At the DFT-r2SCAN level, LaAuSn (P63mc) (r2SCAN structure) (remark: its Fermi surface is small, so slight doping could change this greatly) shows a mean Fermi velocity of 4.30 ×10⁵ m/s. At the DFT-r2SCAN level, La3Pd4Zn4 (Immm, no. 71) (structure optimized with r2SCAN, axes chosen so that c > b > a) shows a mean Fermi velocity of 4.91 ×10⁵ m/s. At the DFT-r2SCAN level, Y2Rh3Ge (R-3m, no. 166) (r2SCAN lattice parameters and atomic positions) shows a mean Fermi velocity of 5.24 ×10⁵ m/s. At the DFT-PBEsol level, C15 NaAu2 (r2SCAN lattice parameters and atomic positions) shows a mean Fermi velocity of 10.0 ×10⁵ m/s.